* Nb2Co2In (P4/mbm), +3% uniaxial strain along [100]: DFT (r2SCAN) mean density of states in a window of roughly ±0.2 eV centred on E_F 0.750 states/eV per atom, strain energy E_s 6.717 meV atom⁻¹, axial stress under uniaxial loading (tensile positive) 4.480 GPa
* Co₂NiCu (P2₁/m, monoclinic), ε = +3% along [100], all other strain components zero: hybrid DFT (HSE06) (remark: doubtful: the run may have ended in a false, metastable or unconverged electronic or spin state) mean density of states in a window of roughly ±0.2 eV centred on E_F 0.330 states/eV per atom, near-E_F spin polarization -40.51 %, largest atomic spin magnetic moment 2.209 μB
* PbGeSi (P3̄m1, trigonal), +2.4% (0001) biaxial strain: WC mean density of states in a window of roughly ±0.2 eV centred on E_F 0.511 states/eV per atom
* V₆WNb (P4/mmm, tetragonal): WC mean density of states in a window of roughly ±0.2 eV centred on E_F 1.646 states/eV per atom
* Ti₃Se₅Te (R3, rhombohedral): vdW-DF-cx mean density of states in a window of roughly ±0.2 eV centred on E_F 0.345 states/eV per atom
* Ge3Si2C (P3m1), +3% shear strain between [11-20] and [0001]: DFT-PBEsol mean density of states in a window of roughly ±0.2 eV centred on E_F 0.137 states/eV per atom, strain energy E_s 2.600 meV atom⁻¹, τ 1.544 GPa
* HfTaV2O6 (R3): DFT-PBEsol mean density of states in a window of roughly ±0.2 eV centred on E_F 0.374 states/eV per atom, near-E_F spin polarization 75.98 %, largest atomic spin magnetic moment 2.023 μB
* InGa₂ (I4/mmm, tetragonal), +3% (001) biaxial strain, out-of-plane dimension fixed: r2SCAN+SOC mean density of states in a window of roughly ±0.2 eV centred on E_F 0.416 states/eV per atom, average Fermi velocity 13.59 10⁵ m/s